Computed values

1. ordered Sc0.125Al0.875N in Cm, iridium incorporated on the scandium sublattice, chemically ordered alloy: DD-RSH-CAM nearest-neighbour distance dNN of Ir (neighbour: N), charge 0 2.03 angstrom, magnitude of the Ir displacement from its lattice site for defect charge 0 0.07 angstrom, nearest-neighbour distance dNN of Ir (neighbour: N), charge -1 2.12 angstrom, magnitude of the Ir displacement from its lattice site for defect charge -1 0.17 angstrom, nearest-neighbour distance dNN of Ir (neighbour: N), charge -2 2.02 angstrom, magnitude of the Ir displacement from its lattice site for defect charge -2 0.54 angstrom